First-principles data

1. AgAl3Cu [No. 107]: PET-OMat-S (machine-learned potential) (remark: without LO-TO splitting) maximum zone-center phonon frequency (no LO-TO splitting) 275 1/cm
2. AlMgPdPt [No. 216]: EAM (force field) (remark: without LO-TO splitting) maximum zone-center phonon frequency (no LO-TO splitting) 321 1/cm
3. Mo5TaW4 [No. 123]: EAM (force field) (remark: without LO-TO splitting) maximum zone-center phonon frequency (no LO-TO splitting) 240 1/cm
4. Fe2NiTe2 [Ibam]: rVV10 (remark: without LO-TO splitting) maximum zone-center phonon frequency (no LO-TO splitting) 362 1/cm
5. O7Ti2V2 [No. 2]: DFT-PBEsol (remark: without LO-TO splitting) maximum zone-center phonon frequency (no LO-TO splitting) 707 1/cm
6. Mg4Zr5 [No. 139]: PET-OMat-S (machine-learned potential) (remark: without LO-TO splitting) maximum zone-center phonon frequency (no LO-TO splitting) 259 1/cm
7. C3FeLa3 [No. 63]: PET-OMat-S (machine-learned potential) (remark: without LO-TO splitting) maximum zone-center phonon frequency (no LO-TO splitting) 668 1/cm
8. AuBaScTe3 [No. 11]: DFT-PBEsol (remark: without LO-TO splitting) maximum zone-center phonon frequency (no LO-TO splitting) 231 1/cm